Simulation summary

Compound & Symmetry & Case & Method & Result \\
\hline
Sr$_2$SnO$_4$ & Cmce & Sn 3d5/2 level & HSE06 hybrid DFT & binding energy from the valence band top 480.63 eV \\
A-site-ordered perovskite SrCu$_3$Sn$_4$O$_{12}$ & - & Sn 3d level, reference: white tin, in space group 141 & r2SCAN meta-GGA & binding energy from the valence band top 485.04 eV; binding energy shift 0.14 eV; initial state part of the shift -1.45 eV; screening part of the shift 1.59 eV \\
Pb4Zr3TiO12 & I4mm & Zr 3d core level, reference: zirconium, in space group 194 & r2SCAN meta-GGA & binding energy from the valence band top 179.45 eV; binding energy shift 0.65 eV; initial state part of the shift -1.37 eV; screening part of the shift 2.02 eV \\
brownmillerite Sr$_2$In$_2$O$_5$ & - & Sr 3d level, reference: strontium, in space group 225 & r2SCAN meta-GGA & binding energy from the valence band top 132.02 eV; binding energy shift -2.18 eV; initial state part of the shift -3.90 eV; screening part of the shift 1.71 eV \\
K3NpO2F5 & I41/a & O 1s core level & HSE06 hybrid DFT & binding energy from the valence band top 527.87 eV \\
CaO$_2$ & I4/mmm & O 1s level, reference: IrO2, in space group 136 & r2SCAN meta-GGA & binding energy from the valence band top 530.73 eV; binding energy shift 0.73 eV; initial state part of the shift -1.39 eV; screening part of the shift 2.12 eV \\
Bi2Fe4O9 & Pbam & O 1s core level & r2SCAN+U & binding energy from the valence band top 528.16 eV \\
YAG (Y3Al5O12) & Ia-3d & Al 2p3/2 core level & HSE06 hybrid DFT & binding energy from the valence band top 70.40 eV \\